First-principles data

Q: What does HSE06 give for interstitial hydrogen near the interface between amorphous HfO2 and the underlying amorphous In3GaZn2O8 (d = 0.1 Å from interface 2 into a-HfO2, bonding: 1 O (q = +1), 1 Hf + 1 In (q = -1)) (remark: one site in one model; one charge is only metastable; this method missed its lab check)?
A: The thermodynamic transition level ε(+1/0) relative to the valence band maximum of amorphous In3GaZn2O8 is 5.37 eV, the E_CBM(a-In3GaZn2O8) − ε(+1/0) is -3.11 eV, the thermodynamic transition level ε(+1/0) relative to the valence band maximum of amorphous HfO2 is 5.34 eV and the E_CBM(a-HfO2) − ε(+1/0) is 0.22 eV.

Q: What does RPBE give for Ba [Fm-3m, No. 225] (remark: the lattice has imaginary phonons at 295 K in one or more functionals)?
A: The lattice parameter a is 6.532 Å.

Q: What does rev-vdW-DF2 give for Ru(10-11): cyclo[CH2CH2CH2CH2CH]* → cyclo[CH2CH2CH2CHCH]* + H*?
A: The C-H separation at the saddle point for the dissociating bond is 1.50 Å, the abs(ν_imag) at the TS, rigid slab is 814 cm⁻¹, the Bader charge on the adsorbate in the transition state (net) is -0.20 e and the ΔE_ZPE‡ for the forward reaction is -0.09 eV.

Task: estimate the HSE06 result for N on O's site in α-quartz SiO2 [P3221] (net spin 2 μB at charge +1 and 1 μB at charge 0) (remark: such barriers missed their lab check, and real ones can be far lower).
Answer: classical hole capture barrier at charge 0 from the configuration coordinate diagram 0.00 eV and Marcus barrier height for hole trapping at the defect with charge 0 0.00 eV

Task: estimate the HSE06-D3(BJ)//r2SCAN+rVV10 result for the etch step (*Si)SiBr3 + HBr(g) → *SiH + SiBr4(g) (HBr breaking the last Si-Si back bond; once the site has reacted with 2 HBr) on H-Si(100) surface (2×1, 1 H on each dimer atom) (in-plane cell area of 1.18 nm²) (remark: its k-points omit Γ, so the gap may be too wide; may include the relief of strain in an etched pit).
Answer: theoretical thin-slab band gap including surface states after the reaction step and removal of any gaseous product 2.28 eV, slab HOMO energy vs. vacuum after reaction, with any gas-phase product removed -5.52 eV and vacuum-aligned lowest unoccupied level of the product slab, free of gaseous products -3.25 eV

Q: What does r²SCAN give for Li on Ga's site next to a vacancy of O in β-Ga2O3 [C2/m] (in its lowest form at each charge) (remark: not checked against measurements)?
A: The relaxation volume in charge state 0 is 1.3 Å^3, the formation energy sensitivity to equibiaxial tensile strain in the (001) plane for the defect with charge 0, ∂E_form/∂ε is -16 meV/% and the ∂E_form/∂ε for [100] uniaxial loading with free lateral relaxation, tensile strain positive, charge 0 is 34 meV/%.

Q: What does scalar-relativistic LDA give for the zirconium–lead neutral-atom pair in isolation (lowest state found, E(AB) − E(A) − E(B)) (remark: not checked against measurements; lacks spin-orbit coupling, which matters here)?
A: The interatomic potential at 1.8 Å is 9.067 eV, the interatomic potential at 2 Å is 1.994 eV, the interatomic potential at 2.2 Å is -1.367 eV, the interatomic potential at 2.4 Å is -2.758 eV and the interatomic potential at 2.6 Å is -3.128 eV.

Q: What does r2SCAN+rVV10 give for the ligand transfer O* + CF4 → O-CF3* + F*, which hands F to a top Zn atom (originally bonded to 3 O) on clean w-ZnO(10-10) (cell area 1.34 nm²)?
A: The net Bader charge on the reacting Zn atom at the saddle point is 1.34 e, the net Bader charge on the reacting O atom at the saddle point is -1.14 e, the net Bader charge on the reacting C atom at the saddle point is 2.31 e and the net Bader charge on the reacting F atom at the saddle point is -0.61 e.

Task: estimate the r2SCAN+rVV10 on rescaled rev-vdW-DF2 geometries result for substitutional W at the Co site 0.7 Å below the Si-terminated CoSi2(111) surface (remark: the same calculation in rev-vdW-DF2 missed its lab check on pure metals; the thin clean slab is slightly more stable with its upper planes slid).
Answer: W-for-Co substitutional energy E_subst (reference states: pure solid W, pure ferromagnetic solid Co) 2.03 eV and seg. energy (ref. like site at depth 3.8 Å, negative favors this site) -0.43 eV

Task: estimate the r²SCAN result for the F interstitial in WSi2 [I4/mmm, No. 139] (remark: not checked against measurements).
Answer: relative formation energy of F (most stable site = 0) under extreme W-rich conditions, at which a native defect forms at no energy cost 3.95 eV, relative formation energy of F (most stable site = 0) under extreme Si-rich conditions, at which a native defect forms at no energy cost 4.57 eV and ΔEf relative to the most stable F site (midpoint chemical potentials) 2.57 eV

Task: estimate the HSE06 on r2SCAN geometries result for an O atom (bonded to 3 In and 1 Zn; 3.02 Å from the defect) at an O vacancy (charge 0; the missing O was bonded to 1 In and 2 Ga; nearest metals Ga at 1.2 Å, In at 1.9 Å, Ga at 2.1 Å, Ga at 3.3 Å and Zn at 3.4 Å) in a-InGaZnO (In:Ga:Zn = 2:1:2) (remark: such values missed their lab check; a learned potential made the glass; it may ionize in a larger cell).
Answer: ¹⁷O quadrupolar coupling constant C_Q 1.84 MHz

Q: What does rev-vdW-DF2 give for cleavage of fluorine from surface-bound SiFCH3, with SiCH3 and F both staying adsorbed, on Mo3Si(110) terminated by silicon?
A: The Si-F separation at the saddle point for the dissociating bond is 1.79 Å, the abs(ν_imag) at the TS, rigid slab is 90 cm⁻¹, the Bader charge on the adsorbate in the transition state (net) is -0.36 e and the ΔE_ZPE‡ for the forward reaction is -0.02 eV.

Q: What does transition-state theory on r2SCAN+rVV10 give for 3-hexyne adsorbed on bare W(110) (1.13 nm² cell)?
A: The Arrhenius activation energy of molecular desorption at 250 °C is 5.01 eV, the log10 of the pre-exponential factor for molecular desorption in s⁻¹ at 250 °C is 19.1, the lg(k_des/s⁻¹), molecular desorption, T = 150 °C is -40.7, the lg(k_des/s⁻¹), molecular desorption, T = 250 °C is -29.2, the lg(k_des/s⁻¹), molecular desorption, T = 350 °C is -21.5 and the lg(k_des/s⁻¹), molecular desorption, T = 450 °C is -15.9.

Task: estimate the ωB97X-D3(BJ) result for the gas-phase reaction SiCl(CH3)3 + Si(OH)(OSiH3)3 → Si(CH3)3(OSi(OSiH3)3) + HCl (second reactant: a molecular model of a lone silanol; surface modeled: silica).
Answer: distance between the newly bonded Si and O atoms in the first product 1.66 Å, MBO of the newly formed Si–O bond in product 1 1.03, Hirshfeld (stockholder) charge on the silicon atom at the site of reaction in the first product 0.46 e, d(H–Cl) of the new bond in the second product 1.28 Å and Mayer bond order (MBO) of the newly formed H–Cl bond in the second product 0.99

Task: estimate the r2SCAN ΔSCF result for an O atom (neighbours Ga at 1.86 Å (which has 4 O), Ga at 1.88 Å (5 O), Ga at 2.10 Å (5 O)) in amorphous oxide of In and Ga in the atomic ratio 1:5 (quenched sample no. 2, free of defects) (remark: not checked against measurements; a learned potential made the glass).
Answer: oxygen 1s core-level binding energy minus its mean value in the film without defects -0.19 eV

Task: estimate the transition-state theory on PBE0-D3(BJ) result for the gas-phase reaction TiCl4 + NH3 → TiCl3(NH2) + HCl (remark: not checked against measurements; the barrier from the reactants' complex may be much higher).
Answer: log10 of the effective first-order rate constant in s⁻¹ for 100 Pa of coreactant at 200 °C -4.5, log10 of the effective first-order rate constant in s⁻¹ for 100 Pa of coreactant at 300 °C -3.1 and log10 of the effective first-order rate constant in s⁻¹ for 100 Pa of coreactant at 400 °C -2.1

Q: What does PBE0-D3(BJ)/SMD//B3LYP-D4 with no outer waters give for the aqueous conversion of [Bi(NH3)3(H2O)3]³⁺ (roughly octahedral, singlet) to [Bi(NH3)3(H2O)5]³⁺ (dodecahedral, singlet) (water gained or lost referenced to the liquid) (remark: not checked against measurements)?
A: The standard Gibbs energy difference (products − reactants) at 25 °C is 9.4 kJ mol⁻¹.

Q: What does r2SCAN-D4//ωB97X-D3(BJ) give for gaseous HfF3 (name: hafnium trifluoride) (remark: not checked against measurements)?
A: The vertical ionization energy is 8.49 eV, the ionization energy (adiabatic) is 8.05 eV, the VEA is 1.04 eV, the AEA is 1.02 eV and the vertical detachment energy of the anion is 1.13 eV.

Task: estimate the r2SCAN ΔSCF result for the Ru interstitial in 4H-SiC (4H polytype, charge -2, atom: Si with 4 C at 1.87 to 2.00 Å and 1 Ru at 2.28 Å, 2.3 Å from the defect) (remark: such values missed their lab check; the frozen core may make Si's shifts 10 to 20% too large).
Answer: silicon 2p core-electron binding energy minus its value at the same site in the defect-free lattice -1.11 eV, Si 2p binding energy minus its site-averaged value in the defect-free lattice -1.09 eV, Si 2p initial-state CLS vs. the equivalent site in defect-free bulk -0.88 eV and screening contribution to the Si 2p binding-energy shift with respect to the corresponding site in the pristine crystal -0.23 eV

Q: What does rev-vdW-DF2//r2SCAN+rVV10 give for the reaction MoF6 → MoF5* + F* (dissociative adsorption) on bare α-Al2O3(0001) (1.37 nm² cell) (remark: not checked against measurements; the path was followed in a higher electronic state; the surface has already gained unpaired spins)?
A: The ΔE_ads before reaction (negative if bound) is -1.27 eV.

Task: estimate the r²SCAN result for a Zn atom (bonded to 4 O; 3.55 Å from the defect) at interstitial H (charge -1; as H on metal; nearest metals Ga at 1.6 Å, In at 2.2 Å, Zn at 2.5 Å, In at 3.4 Å and Ga at 3.5 Å) in a-InGaZnO (In:Ga:Zn = 1:1:4) (remark: such values missed their lab check; a learned potential made the glass; usually not the lowest form at this charge; includes a lasting rearrangement of the glass).
Answer: ⁶⁷Zn quadrupolar coupling constant C_Q 9.6 MHz and quadrupolar asymmetry 0.81

Q: What does r²SCAN give for O on N's site in a stack of amorphous Al2O3 between TiN(001) electrodes with 5.2 more O per nm² (4.3 Å inside the electrode from interface 1, at a site bonded to 6 Ti, 8.6×10¹³ per cm²) (remark: one site in one model; only its sign was checked against measurements)?
A: The electron Schottky barrier shift (positive if the effective work function rises) is -0.05 eV.

Q: What does r2SCAN+rVV10 give for Al0.75Sc0.25N (wurtzite), Y content 16.7% of cation sites ((0001) thin film, +1% epitaxial strain, one Al28Sc12Y8N48 SQS supercell, lowest unconstrained path found for ferroelectric switching of 48 f.u.) (remark: not checked against measurements)?
A: The activation barrier for ferroelectric switching is 43.0 meV per formula unit.

Task: estimate the r2SCAN+rVV10//rev-vdW-DF2 result for Al(Me-amd)I adsorbed on Al/Rh-terminated RhAl(110) (Me-amd: N,N'-dimethylacetamidinate) (remark: the same calculation in rev-vdW-DF2 missed its lab check; a pose with a barely broken bond is lower; some starts fell apart, so it may be short-lived).
Answer: energy of formation from Al(s), CH4(g), NH3(g), HI(g) and H2(g) 0.29 eV

Task: estimate the r²SCAN result for Si dangling bond back-bonded to two Si and one O near the SiO2/Si(001) interface (1.2 Å into the Si from interface 1, total charge 0, reaction: Si• + HCl → Si-Cl + H) (remark: one path at one site in one model; the released atom ends up bonded, not free; an end point may not be fully relaxed; not checked against measurements).
Answer: ΔE of reaction, isolated reactants to isolated products 0.19 eV

Q: What does HSE06 on r2SCAN geometries give for an O atom (bonded to 2 Ga and 1 Zn; 3.32 Å from the defect) at interstitial H (charge +1; as a hydroxyl; nearest metals Ga at 2.5 Å, In at 2.7 Å, In at 2.7 Å, In at 2.8 Å and Zn at 3.1 Å) in amorphous InGaZnO4 with a low mass density of 5.53 g cm⁻³ (remark: such values missed their lab check; a learned potential made the glass)?
A: The ¹⁷O quadrupolar coupling constant C_Q is -5.39 MHz.

Q: What does PBEsol (partly with r2SCAN force constants) + T-matrix and Boltzmann transport give for the O interstitial in cubic BAs [F-43m, No. 216] (charge state 0, defect concentration 1×10²⁰ cm⁻³, T = 300 K, within the RTA) (remark: the same calculation in r2SCAN missed its lab check; from a small supercell, whose images affect the defect strongly; rough, as an atom is too loosely held to be harmonic)?
A: The frequency below which phonons carry 50% of the heat is 3.5 THz and the phonon mean free path ℓ at which the normalised accumulated κ is 50% is 320 nm.

Task: estimate the HSE06 result for F at an interstitial site in amorphous In-Ga-Zn oxide (In:Ga:Zn = 5:1:6 at. ratio) (site occupied as fluoride at defect charge -1, F sitting 1.98 and 2.29 Å from two Zn cations and 2.14 Å from one In, electron chemical potential at the CBM, ½F2 reference state) (remark: a learned potential made the glass; not checked against measurements; one site in one model).
Answer: formation energy in charge state -1 -3.41 eV

Q: What does ωB97X-D3(BJ) give for gaseous SF3Br (name: bromotrifluorosulfur)?
A: The net atomic charge of sulfur in the Hirshfeld scheme is 0.43 e, the least positive Hirshfeld partial charge among the fluorine atoms is -0.19 e, the highest Hirshfeld charge on any F atom is -0.07 e and the net atomic charge of bromine in the Hirshfeld scheme is 0.03 e.

Task: estimate the r2SCAN+rVV10 result for one Cr atom on free-standing pristine monolayer 1T-TiS2 (where it lands, in a periodic sheet of 48 atoms).
Answer: work function of the atom-bearing side 5.26 eV

Task: estimate the LAK on r2SCAN geometries result for an O atom (bonded to 2 In and 2 Zn; 3.21 Å from the defect) at an O vacancy (charge +2; the missing O was bonded to 3 In; nearest metals In at 2.1 Å, In at 2.4 Å, In at 2.5 Å, Ga at 3.1 Å and Zn at 3.5 Å) in a-InGaZnO (In:Ga:Zn = 5:1:3) (remark: such values missed their lab check; a learned potential made the glass).
Answer: ¹⁷O quadrupolar coupling constant C_Q -2.27 MHz

Task: estimate the ωB97M-V/C-PCM//B3LYP-D4 with no outer waters result for the complexation reaction [Ce(H2O)8]³⁺ + C2O4²⁻ = [Ce(C2O4)(H2O)6]⁺ + 2 H2O in water (ligand, in any protonation state: oxalate) (remark: the same calculation in ωB97M-V/SMD missed its lab check).
Answer: log10 K_assoc at T = 25 °C 23.8